First-principles data

r²SCAN+U predicts that Be2VO4 [#64] has a magnetization M of 0.0 μB/atom.
r²SCAN+rVV10 gives BiIn3Te6 [#11] a formation energy of -0.4 eV/atom.
DFT (r2SCAN) predicts that FeCoIrPt [P4mm] has a maximum magnetic moment on an individual atom of 3.22 μ_B, a μ0M of 0.00 T, an absolute spin polarisation at the Fermi level of 0.00 % and a ferromagnetic stabilization energy relative to the lowest competing magnetic order of -59 meV per magnetic atom.
DFT (r2SCAN) gives PdTe2 [#164] a formation energy of -0.3 eV/atom. Measurements on it find a formation enthalpy of -75.75 kJ/mol (298.15 K, solution calorimetry).
DFT (r2SCAN) predicts that Zn2V2O7 [#14] has a calculated Eg of 2.7 eV.
r²SCAN+U gives CuFeO2 [#119] a bulk modulus B0 of 104 GPa. Experiment gives CuFeO2 (delafossite, R-3m) a bulk modulus of 156 GPa (powder, 3rd-order Birch-Murnaghan fit, high-pressure XRD).
BEEF-vdW against the same mixture relaxed again gives Mo3CoP4 [#194] (compare: mixture) a BEEF-vdW decomposition energy ΔEd (compound minus competing-phase mixture) of 1 meV/atom.
DD-r²SCANH gives ScF3 [#182] an energy by which the lowest direct gap exceeds the band gap with the DD-r2SCANH functional of 0.05 eV.
DFT (r2SCAN) gives Co2ZrGe [#225] a modulus of rigidity of 77 GPa and a tensile modulus of 201 GPa.
r²SCAN+U predicts that HfMoO4 [#2] (remark: the magnetic order is undecided) has a magnetization M of 0.3 μB/atom.
DFT (r2SCAN) gives V2Sn [#139] a volume per atom of 17 Å3/atom.
r²SCAN+rVV10 predicts that Sn3S5 [#62] has a density of 4.33 g/cm^3, an E_hull (compound itself excluded from the hull) of 32 meV/atom and a cohesive energy of the solid of 3.71 eV/atom.
DFT (r2SCAN) gives Ti4Cr2C5As [#194] a maximum magnetic moment on an individual atom of 2.05 μ_B, a μ0M of 0.00 T, an absolute spin polarisation at the Fermi level of 0.00 % and a ferromagnetic stabilization energy relative to the lowest competing magnetic order of -17 meV per magnetic atom.
r²SCAN+rVV10 gives NaVSe2 [R-3m] a modulus of rigidity of 31 GPa and a tensile modulus of 78 GPa.
r²SCAN+rVV10 predicts that CuCdSi3As5 [#1] has a formation energy of -0.1 eV/atom.
r²SCAN+rVV10 predicts that YRuO4(O2)Cl [#10] (remark: the magnetic order is undecided) has a magnetization M of 0.1 μB/atom.
r²SCAN+DMFT at 600 K with a fixed double counting gives Co4Ni3Pd [#38] (double counting: fixed, bands: r2scan, kelvin: 600) a DMFT magnetic-ion character of the band-edge states (lesser of the two edge values, 0 if there is no gap or a broad band defines it) of 0.00 %.
DFT (r2SCAN) gives Li2Sc3Cr3O6(CO3)4 [#2] a calculated Eg of 2.4 eV.
hybrid DFT (HSE06) gives NiV11O18 [#1] a volume per atom of 10 Å3/atom.
HSE06, with r²SCAN's spin-orbit correction gives BiSbS3 [Pnma] a calculated energy gap of the cell's light-absorbing material of 1.31 eV.
r²SCAN+rVV10 gives GaS2 [P-4m2] a formation energy of -0.4 eV/atom.
DFT (r2SCAN) gives Ti2N2Se [#194] a bulk modulus B0 of 165 GPa.
hybrid DFT (HSE06) predicts that Ra2BaIrO6 [#148] has a calculated Eg of 2.1 eV.
DFT (r2SCAN) gives TcMn2C [#62] a density of 8.18 g/cm^3, an E_hull (compound itself excluded from the hull) of 86 meV/atom, a cohesive energy of the solid of 5.08 eV/atom and a density of states at the Fermi energy of 0.44 per eV per atom.
DFT (r2SCAN) predicts that RbAu [#218] has a calculated Eg of 1.5 eV.
hybrid DFT (HSE06) gives K3Ag3P2 [#166] a calculated Eg of 1.7 eV.
DFT (PBEsol) predicts that Ti4O [#64] has a modulus of rigidity of 52 GPa and a tensile modulus of 139 GPa.
PET-OMat, harmonic, on a structure that the potential relaxed and DFT didn't predicts that BaCoInO4 [#15] has a lowest Γ-point optical phonon frequency from a machine-learned potential (negative if imaginary) of 47 1/cm, a highest Γ-point phonon frequency without LO-TO splitting (machine-learning potential) of 693 1/cm, a lowest phonon frequency at cell-doubling wavevectors from a machine-learning potential (negative if imaginary) of 27 1/cm, an imaginary soft-mode frequency from an ML potential (most negative value, 0 if none) of 0 1/cm, a MLIP maximum phonon frequency of 695 1/cm and a first moment of the normalised phonon DOS from a machine-learned potential of 269 1/cm.
DFT (r2SCAN) gives Cr2Co4P3 [#174] (remark: the magnetic order is undecided) a magnetization M of 0.0 μB/atom.
DFT (r2SCAN) predicts that GdZrO4 [P-1] has a formation energy of -3.4 eV/atom.
r²SCAN+U predicts that Li6Mn4TeF12 [#217] has a m_net per magnetic atom (spins free to rotate) of 0.00 μ_B.
DFT (r2SCAN) gives the (01-18) surface of BeCO3 [R-3c] a VBM depth below vacuum of 6.5 eV.